Calculations on NbCuO3 (space group P-1, #2) with GGA-PBEsol yield a ΔE_f of -1.94 eV atom⁻¹. With PET-OMat-S+D3(BJ) (machine-learned potential), we obtain for a two-dimensional crystal of PtTeSe4 (space group P-1, #2) (1-layer-thick film) a ΔE_f of -0.04 eV atom⁻¹. With rev-vdW-DF2, we obtain for TaTe4Cl (space group C2/c, #15) a ΔE_f of -0.40 eV atom⁻¹. With BEEF-vdW, we obtain for Ni4MnCr (space group Amm2, #38) (remark: doubtful: it includes the strain energy of another functional's geometry) a ΔE_f of 0.07 eV atom⁻¹.